Compound & Space group & System & experiment & Theory & Remark & Result \\
\hline
Ta2NbN3 & P-6 & - & - & PET-OMat-S (machine-learned potential) & without LO-TO splitting & highest zone-center phonon frequency 653 cm⁻¹ \\
PdFe2CoNi8 & P4/mmm & - & - & PBE & - & volume 11.5 Å³ per atom \\
Bi2Sb2S3Te3 & R3m & +3% biaxial strain in the (001) plane, other dimensions held & - & PBE+D3(BJ) & - & hole mass (harmonic mean over directions) 0.347 m_e; energy relative to the unstrained cell 16.48 meV/atom; mean in-plane stress, positive in tension 2.966 GPa \\
CoB & Pnma & at 10 GPa & CoB (Pnma) at ambient pressure: band gap 0 eV (a metal, no gap) & PBEsol & - & computed band gap 0.00 eV \\
TiIrAl2 & I4/mmm & - & - & SevenNet-0 (machine-learned potential) & doubtful & formation energy -0.73 eV per atom \\
TiO2 & Fd-3m & -0.75% biaxial strain in the (110) plane & unstrained TiO2 (anatase, I41/amd): smallest direct gap 3.5 eV & PBEsol & - & computed smallest direct gap 3.296 eV \\
cubic perovskite CsCdF3 & Pm-3m & - & - & PBEsol & - & computed smallest direct gap 4.422 eV \\
ordered Na0.75Rb0.25F & Imma & Imma order with 50% unlike pairs & - & PBE+D3 & doubtful & hole mass (harmonic mean over directions) 1.717 m_e; highest zone-centre vibration of the computed cell 386.4 cm⁻¹ \\
ordered Hf0.5Zr0.5N & P-6m2 & +3% biaxial strain in the (0001) plane & - & PBEsol & - & density of states within about 0.4 eV of the Fermi level 0.241 states/eV per atom \\
ordered TaAs0.5P0.5 & P-6m2 & +3% uniaxial strain along [11-20] & - & r²SCAN & without LO-TO splitting & highest zone-center phonon frequency 364 cm⁻¹ \\
ordered Hg0.5Cd0.5Te & P6_3mc & on the lattice of HgZnTe2 & - & MACE-MPA-0 (machine-learned potential) & without LO-TO splitting & highest zone-center phonon frequency 165 cm⁻¹ \\
InGaAl2O6 & R3 & -0.8% biaxial strain in the (0001) plane & - & PBE & - & lattice constant a 5.042 Å; lattice constant c 13.65 Å; density 5.544 g/cm³; mean distance to the nearest neighbour 1.931 Å; shortest distance from In to its first shell of neighbours 2.088 Å; longest distance from In to its first shell of neighbours 2.283 Å \\
Cu3PS4 & Pmc2_1 & - & - & PBE & doubtful: it includes the strain energy of another functional's geometry & energy relative to the Pmn21 order 108.9 meV/atom \\
MoNi2Sn & Fm-3m & - & - & PBE & - & net magnetic moment 0.31 μB per atom \\
TiNbCl6 & Fm-3m & on the lattice of ZrNbCl6 & - & SCAN & - & density of states within about 0.2 eV of the Fermi level 0.726 states/eV per atom \\
LaYCr2O6 & R3 & at 2.5 GPa & - & PBE & - & change in volume -1.557 % \\